DFT results

Sr2NiO4 (I4/mmm) (spin polarisation off) was studied in GGA-PBEsol, where its mean atomic volume equals 12.5 Å3/atom. ordered Mg0.25Hg0.5Zn0.25Se (Fmm2) was studied in r2SCANh, where its calculated energy gap equals 1.29 eV.